We ran SevenNet-0 (machine-learned potential) on Ag2Ga2SSe3 (C2) (+0.8% biaxial strain in the (001) plane) and found that its average volume per atom is 25.0 Å³/atom.
When CaMg5Ge2O2 (Imm2) is calculated with HISS, the mixing energy relative to Ca3GeO and Mg3GeO in the Imma structure is 34.02 meV per atom.
When CuGa2AsS2 (I-4m2) is calculated with LDA (remark: doubtful: the gap is so narrow that the bands may be crossed or inverted), the calculated energy gap is 0.06 eV.
We ran MACE-MPA-0 (machine-learned potential) on Na2TaBiO6 (R3) (-1.6% biaxial strain in the (10-10) plane) and found that its ΔE vs. the undeformed cell is 4.815 meV per atom and its average in-plane stress (tensile positive) is -3.755 GPa.